Calculated properties

According to r2SCAN, orthorhombic La3Zn3Si2 (space group #63) has an enthalpy of formation of -0.59 eV/atom.
At the r2SCAN level, trigonal Mg2B (space group #164) shows an enthalpy of formation of -0.08 eV/atom.
At the HSE06 level, orthorhombic In2SnO5 (space group #63) shows an enthalpy of formation of -1.61 eV/atom.
According to r2SCAN, tetragonal BeZnGe2As4 (space group #82) has an enthalpy of formation of -0.23 eV/atom.
According to r2SCAN, tetragonal Ba3Pb2O7 (space group #139) has an enthalpy of formation of -2.09 eV/atom.
According to r²SCAN+rVV10, orthorhombic barium magnesium fluoride (space group #63) has an enthalpy of formation of -4.06 eV/atom.
According to B3LYP, cubic Cd15ZnSe16 (space group #229) has an enthalpy of formation of -0.56 eV/atom.
At the r2SCAN level, orthorhombic LaMn2B6 (space group #71) shows an enthalpy of formation of -0.52 eV/atom.
At the HSE06+D3 level, Cd2ZnSe3 (space group Imm2) shows an enthalpy of formation of -0.73 eV/atom.
According to r²SCAN+rVV10, rhombohedral Li3AgSn (space group #160) has an enthalpy of formation of -0.34 eV/atom.
According to r2SCAN, hexagonal Ru4Rh3 (space group #176) has an enthalpy of formation of 0.00 eV/atom.
At the r2SCAN level, CoTh3Te2 (space group Cmcm) shows an enthalpy of formation of -0.76 eV/atom.
According to r²SCAN+U, orthorhombic YTiO3 has an enthalpy of formation of -3.60 eV/atom.
At the r2SCAN level, CaCu4Si3 (space group P4/mmm) shows an enthalpy of formation of -0.25 eV/atom.
According to r²SCAN+rVV10, tetragonal Ag2ZnSiTe4 (space group #121) has an enthalpy of formation of -0.16 eV/atom.
At the r²SCANh level, monoclinic Lu6In5AlO18 (space group #8) shows an enthalpy of formation of -2.96 eV/atom.